compound, symmetry, system, theory, remark, result
hexagonal HfB2, P6/mmm, Ag interstitial migration, PBEsol on r²SCAN geometries, not checked against measurements; may not be converged with the cell's size; a lower path may be missing, "transition-state solution energy of Ag, highest saddle, vs. elemental bulk Ag 14.45 eV"
tetragonal WSi2, I4/mmm, Be interstitial migration, optB86b-vdW on r²SCAN geometries, not checked against measurements; may not be converged with the cell's size, "transition-state solution energy of Be, highest saddle, vs. elemental bulk Be 5.05 eV"